Crystal & Symmetry & Case & Theory & Result & measured \\
\hline
WSSe & R3m & - & PBE+D3(BJ) & mean atomic volume 18 Å3/atom & - \\
GeSSe & P3m1 & isolated sheet, 1 layer & PBEsol0 & calculated lowest direct band-gap energy E$_{dir}$ 2.061 eV & - \\
PdAuSn$_{8}$ & C222 & - & PET-MAD-S 1.6 (machine-learned potential) & enthalpy of formation -0.1 eV per atom & - \\
ordered W$_{0.25}$Mo$_{0.75}$Se$_{2}$ & Pmm2 & neutral Mo-on-Se antisite (site 4 of 4), 24-atom cell & DFT-HSE06 & calculated maximum bandgap in the neighbourhood of the Fermi energy 0.923 eV; calculated energy gap between occupied and unoccupied states 0.923 eV; net spin magnetization integrated over the cell 2 μB; largest local magnetic moment (spin contribution) 2.246 μB & - \\
Na2MgSn & P63/mmc & (10-10) surface, 8.7 Å film & DFT-PBEsol & specific surface energy 0.7 J m⁻² & - \\
wurtzite CdTe & P63mc & (10-10) surface, 12.1 Å film & PW91 & electron affinity (EA) 4.0 eV & CdTe (cubic, F-43m): electron affinity 4.4 eV \\
full-Heusler MnCo$_{2}$Si & - & substitutional Al impurity at the Si site, 1 in 8 & DFT-PBEsol & DOS near E$_{F}$ (about ±0.4 eV) 0.389 states/eV per atom; net spin magnetization integrated over the cell 39 μB; largest local magnetic moment (spin contribution) 2.909 μB & - \\
monoclinic hafnia & - & neutral Li interstitial, 24-atom cell & DFT-PBE & displacement d$_{max}$ of the most displaced host atom 0.207 Å & - \\